1. Si: the Si(001) surface with 1 C and 2 H added, and 2 Si removed, structure 6e1ddb: PBEsol energy relative to the starting structure -1.89 eV
2. SiC: 4H-SiC with 1 C, 2 N and 1 P added, and 3 Si removed, structure de6a53: PBEsol energy relative to the starting structure -1.45 eV
3. HfO2: polar orthorhombic HfO2 with 1 Si added, and 1 Hf and 2 O removed, in charge state +2, structure 61a4fa: PBEsol energy relative to the starting structure -0.42 eV
4. Al2O3: α-Al2O3 with 1 Al, 1 F and 2 N added, and 3 O removed, in charge state +2, structure 463c47: PBEsol energy relative to the starting structure -0.09 eV